| Compound | Space group | Theory | Highest LO frequency of the IR-active modes [cm⁻¹] |
|---|---|---|---|
| S1 Se1 W1 | P-3m1 | r2SCAN and r2SCAN+rVV10 | 429 |